Computed values

* TaGeAs [P4/nmm]: DFT-r2SCAN ε2^inter(0.5 eV) 16, ε2^inter(0.75 eV) 7.3, ε2^inter(1 eV) 14, ε2^inter(1.25 eV) 17, ε2^inter(1.5 eV) 15, ε2^inter(2 eV) 18
* Y2Rh5GaB2 [P4/mbm]: DFT-r2SCAN ε2^inter(0.5 eV) 41, ε2^inter(0.75 eV) 46, ε2^inter(1 eV) 29, ε2^inter(1.25 eV) 21, ε2^inter(1.5 eV) 19, ε2^inter(2 eV) 18
* Zr3CuZn2 [P4/mmm]: DFT-r2SCAN ε2^inter(3 eV) 14, ε2^inter(5 eV) 7.7
* Ca3Au2As [P-3m1]: DFT-r2SCAN ε2^inter(0.5 eV) 41, ε2^inter(0.75 eV) 17, ε2^inter(1 eV) 19, ε2^inter(1.25 eV) 19, ε2^inter(1.5 eV) 10, ε2^inter(2 eV) 19